Computed values

With r2SCAN+rVV10, we obtain for a MoS2 monolayer with an Cl adatom density of 11.5 nm⁻² (1.40 nm² slab cell) (remark: a rebuilt layer, which a real surface needn't reach) a mean net atomic charge (Bader) of added Cl with 1 Mo neighbors of -0.43 e and a mean Cl-Mo bond length for added Cl bonded to 1 Mo of 2.310 angstrom.
Calculations on the hydroxylated monoclinic HfO2(001) surface bearing 7.6 bridging OH/nm², after 3.8 OH/nm² were substituted by Br (1.05 nm² slab cell) with r2SCAN+rVV10 yield a mean net atomic charge (Bader) of added Br with 1 Hf neighbors of -0.67 e and a mean Br-Hf bond length for added Br bonded to 1 Hf of 2.697 angstrom.
Calculations on bare Cu(100) following iodine adsorption, 11.8 × 10¹⁴ cm⁻² I added (1.01 nm² slab cell) with r2SCAN+rVV10 (remark: a rebuilt layer, which a real surface needn't reach) yield a mean net atomic charge (Bader) of added I with 4 Cu neighbors of -0.24 e and a mean I-Cu bond length for added I bonded to 4 Cu of 2.684 angstrom.
With r2SCAN+rVV10, we obtain for a rearranged F-bearing amorphous SiO2 surface in which 4.1 O atoms per nm² have each been replaced by 2 F (1.45 nm² slab cell) (remark: a rebuilt layer, which a real surface needn't reach; one patch of a glass that a learned potential made) a mean net atomic charge (Bader) of added F with 1 Si neighbors of -0.86 e and a mean F-Si bond length for added F bonded to 1 Si of 1.570 angstrom.